surface reaction CHCCHCHCC* + O* ⟶ CCCHCHCC* + OH* on the Rh(100) slab
functional: r2SCAN+rVV10//rev-vdW-DF2
remark: the same calculation in rev-vdW-DF2 missed its lab check
E_a relative to separately adsorbed reactants: 1.45 eV

amorphous In-Ga-Zn oxide (In:Ga:Zn = 1:1:4), O atom (of those within 4 Å) whose 1s level changes most at an O vacancy (charge 0)
functional: r2SCAN with a full core hole
remark: such values missed their lab check; a learned potential made the glass; some sites may ionize in a larger cell; some sites include a lasting rearrangement of the glass
O K-edge onset (σ = 0.25 Mb, 1 eV broadening, calibrated to expt. ZnO peak, avg. of 25 sites): 531.87 eV
minimum O K-edge absorption onset over 25 sites (cross-section threshold 0.25 Mb, 1 eV broadening, calibrated to the measured ZnO peak): 531.25 eV
O K-edge onset (σ = 0.25 Mb, 1 eV broadening, calibrated to expt. ZnO peak, max. of 25 sites): 532.68 eV
variability (1 SD) of the O K-edge absorption threshold across 25 sites: 0.38 eV
mean E_onset at the O K edge (5 sites bonded to 1 Ga + 3 Zn, threshold 0.25 Mb, broadening 1 eV, calibrated to expt. ZnO peak): 532.25 eV
mean E_onset at the O K edge (3 sites bonded to 2 In + 2 Zn, threshold 0.25 Mb, broadening 1 eV, calibrated to expt. ZnO peak): 531.58 eV

ordinary Si-Si bond with an additional hydrogen atom close to the interface between SiO2 and Si0.75Ge0.25(001) coherently strained to Si, distance from interface 1 into the Si0.75Ge0.25: 1.6 Å
functional: HSE
remark: one site in one model; not checked against measurements
passivation reaction energy E_r (products minus reactants) using H2 molecules as the reference, with the Fermi level halfway between the Si0.75Ge0.25 band edges: 1.17 eV

As vacancy near the interface of In0.5Ga0.5As strained in-plane to the InP(001) lattice, 3.7 Å into In0.5Ga0.5As from interface 1, local environment 2 Ga + 2 In
functional: TASK
remark: one site in one model; the same calculation in HSE06 missed its lab check
effective electron correlation energy, U_eff, of the defect in charge state +2: -0.54 eV
effective electron correlation energy, U_eff, of the defect in charge state +1: 1.45 eV

Pca2₁ Hf0.5Zr0.5O2 with 12.5% Ce on the cation sites, film orientation (001), biaxial strain 0%, one Hf14Zr14Ce4O64 SQS, switching path: uniform, via Pbcm, oxygen through the cation planes
functional: GGA-PBEsol
remark: the same calculation in r2SCAN+rVV10 missed its lab check; real films switch at far lower fields
ideal coercive field from the steepest point of the switching energy profile, forward: 15.1 MV/cm
intrinsic coercive field from the maximum slope of the switching path, backward: 15.2 MV/cm

the intermediate in the aqueous cleavage of the In-O bond of In(OH)2(H2O)-OIn(OH)2(H2O) (a cluster model of In2O3) by H2PO4⁻, 3 further explicit waters, etchant at 1 mol/L, a path on which the metal first binds the new group; at this point: with the bond whole and a new group other than water on the metal
functional: B3LYP-D4/C-PCM
length of the In–O bond to the leaving group: 2.178 Å

surface formed when 1.7 H atoms per nm² are added to clean Si(100) with p(2×2) dimer buckling, recoil ejection of SiH from the surface, COM kick to SiH along the outward normal, E_recoil = 9.505 eV, 3 Si-Si bonds to slab, group's Si at depth 1.38 Å from topmost atom, A_cell = 1.18 nm², T = 0 K, one run
functional: r2SCAN molecular dynamics
atomic-sphere magnetic moment of the SiH group at t = 6.91 fs: 0.00 μB
atomic-sphere magnetic moment of the SiH group at t = 14.36 fs: 0.00 μB
atomic-sphere magnetic moment of the SiH group at t = 23.42 fs: 0.00 μB
atomic-sphere magnetic moment of the SiH group at t = 32.84 fs: 0.42 μB
atomic-sphere magnetic moment of the SiH group at t = 44.25 fs: 0.00 μB
atomic-sphere magnetic moment of the SiH group at t = 58.58 fs: 0.00 μB

HF-mediated Sc–N bond scission in the ScN model cluster Sc(OH)F(H2O)-NHSc(OH)2(H2O) in water, explicit solvation by 3 further H2O, 1 mol dm⁻³ etchant, mechanism in which the metal first coordinates the new ligand
functional: LC-ωPBE-D3(BJ)/SMD//B3LYP-D4
remark: this method missed its lab check; the metal has fewer neighbors than in many solids, so may react far more easily than its film; the metal may hold too few waters; ωB97M-V's barriers on metals are below measured ones; forms with a further bridge, which can be much lower, were left out
Gibbs free energy of activation ΔG‡ at 25 °C for the greatest climb from the reactants or any previously reached minimum: 42.7 kJ mol⁻¹
log10 of the reaction rate per bond in 1/s from the Eyring equation at 25 °C with 1 M etchant: 5.3

4H-SiC, complex of an interstitial O atom and Ti incorporated on the Si sublattice, 4H polytype, charge -1, spin 1/2, on the quasi-cubic site of Si, about Cs symmetry, nucleus: O with 1 C at 1.40 Å, 1 Si at 1.62 Å and 1 Ti at 1.95 Å, part of the defect, 1.95 Å from the atom with the most spin
functional: DD-PBE0 on HSE06 geometries
remark: this charge is never the stable one; sensitive to the k-mesh
isotropic ¹⁷O hyperfine constant A_iso: -20.6 MHz
¹⁷O anisotropic hfi parameter (A∥ − a)/2: -0.74 MHz
electric quadrupole interaction constant eQV_zz/h of O-17: -7.06 MHz
local spin population from Voronoi analysis: 0.007 electrons

α-cristobalite SiO2(101) with 4.9 single silanols per nm², band of the Si-O stretch of OH bonded to Si (mixed with the motion of the slab's own bonds; 2 modes per cell) at the reacting site after the step O-H* + BCl3 → O-BCl2* + HCl, 1.6 nm² cell
functional: r2SCAN+rVV10
remark: such values missed their lab check in r2SCAN+rVV10; the product may have lower forms
harmonic frequency ω of the band's lowest-frequency mode: 962 cm⁻¹
harmonic wavenumber of the highest mode in the band: 974 cm⁻¹
harmonic wavenumber for polarization perpendicular to the surface: 966 cm⁻¹
harmonic frequency for in-plane polarization: 972 cm⁻¹

F impurity at the (11-24) symmetric tilt boundary with [1-100] tilt axis in hexagonal close-packed Ru, solute coverage of one atom per 0.65 nm²
functional: GGA-PBEsol
remark: only its sign in r2SCAN was checked against measurements
Rice-Wang change in work of separation per solute atom, solute at its most stable site on either fracture surface (negative if embrittling): -3.99 eV

wurtzite-type ZnS with cadmium substituted on 16.7% of the cation sites, zero pressure, one Zn40Cd8S48 SQS, single-domain state
functional: r2SCAN+rVV10
remark: not checked against measurements
C11: 119 GPa
C12: 61 GPa
C13: 49 GPa
C33: 141 GPa
C44: 26 GPa

F on O's site in amorphous In-Ga-Zn oxide (In:Ga:Zn = 2:1:1), at an O site originally bonded to Ga at 1.79 Å, Zn at 1.93 Å, In at 2.08 Å
functional: HISS
remark: a learned potential made the glass; not checked against measurements; one site in one model
Fermi level, counted upwards from the conduction band minimum, at which the ion takes two electrons and parts into a neutral O vacancy and a distant ion (charge +1): 0.52 eV

anatase TiO2(001) hydroxylated to 4.7 terminal OH groups/nm², C atom (in C6H16N, which has no bond to the surface; bonded to 2 H, N and C; one of 3 alike) of reacted NEt3 (turned into C6H16N (with H from the slab, with no bond to the surface)), coverage = 0.78/nm2
functional: HSE06 ΔSCF on r2SCAN+rVV10 geometries
remark: the real surface's full reconstruction is left out; other products may be lower
C 1s BE (vs. E_vac of the adsorbate-free surface, one-point calibration to experiment): 292.38 eV

zero-bias junction of FE Hf0.5Zr0.5O2(001) (Pca2_1) with Ti-terminated TiN(111) on both sides, 8 cation planes thick, ordered alloy, rock-salt TiN strained to fit the film, single domain, polarization counted from cubic fluorite, with Ge in place of all the outermost cations at its top interface, polarized away from the top interface
functional: PBEsol on r2SCAN+rVV10 geometries
remark: the same calculation in HSE06 missed its lab check; an interface reacted; the film became distorted at an interface
n-type SBH (polarization away from the interface): 2.09 eV
φ_Bn at the interface where P points from the film into the electrode: 0.39 eV
depth of the valence-band maximum below the electrode Fermi level (P away from the interface): 1.98 eV
depth of the valence-band maximum below the electrode Fermi level (P toward the interface): 3.68 eV

AlN(0001), with three F for every four top Al atoms, surface F atom (bonded to Al, and to In of the adsorbate; 0.1 Å below the adsorbate-free surface's top heavy atom; one of 2 alike) beside reacted InMe3 (split into C2H6In (on Al and F) and CH3 (on Al)), coverage 1.00 per nm²
functional: r2SCAN+rVV10
remark: the slab has an unscreened polarization field; other products may be lower
bond length d(F-Al): 1.72 Å
d(F–In_ads): 2.22 Å